Calculated properties

Calculations on MgYIr2Ga2 (P-3m1, no. 164) with HSE (remark: without LO-TO splitting) yield a highest zone-center phonon of 313 cm-1.
With HSE, we obtain for Hf3Fe2Ni (P4/mmm, no. 123) (uniaxial strain ∥ [100]: +3%, transverse dimensions constant) (remark: without LO-TO splitting) a highest zone-center phonon of 242 cm-1.